First-principles data

DD-RSH-CAM run on tetragonal ZnBa2Ge2O7 (P-421m, no. 113), La_Ba finished: transition level above valence band (+1/-1) = 6.25 eV, transition level below conduction band (+1/-1) = 0.99 eV
r2SCAN with HSE06 band edges run on double perovskite WCaSr2O6 (P21/c, no. 14), La_Sr (remark: further charges may be stable) finished: unpaired electrons (charge +1) = 0.00, unpaired electrons (charge 0) = 1